{"formula": "h-boron nitride", "case": "magnesium–nitrogen complex (Mg_B–N_B), at the measured lattice, charge +2, spin 1/2, about C1 symmetry, nucleus: N with 3 B at 1.43 to 1.45 Å, 2.4 Å from the atom with the most spin", "xc": "DD-PBE0 on HSE06 geometries", "¹⁴N Fermi contact hyperfine constant [MHz]": 7.33, "¹⁴N anisotropic hyperfine constant b (A∥ = a + 2b) [MHz]": 2.65, "¹⁴N NQCC [MHz]": 0.26, "spin-up minus spin-down electron count in the atom's Voronoi cell [electrons]": 0.043}
{"formula": "wurtzite aluminum nitride", "case": "boron–gallium complex (B_Al–Ga_Al), charge +1, spin 1/2, about C1 symmetry, nucleus: N with 4 Al at 1.87 to 1.90 Å, 2.9 Å from the atom with the most spin, the lower in isotropic coupling's size of 2 such", "xc": "PBEsol on HSE06 geometries", "¹⁴N Fermi contact hyperfine constant [MHz]": 2.48, "¹⁴N anisotropic hyperfine constant b (A∥ = a + 2b) [MHz]": 2.92, "¹⁴N NQCC [MHz]": 0.23, "spin-up minus spin-down electron count in the atom's Voronoi cell [electrons]": 0.054}